Simulation summary

Crystal, Space group, System, Method, Outward displacement of the outermost H atoms relative to the slab centre [Å]
orthorhombic CoC4N2H4Cl2(021) surface, "Cmmm, orthorhombic", 2 H termination above C2Cl, r2SCAN+rVV10, -0.23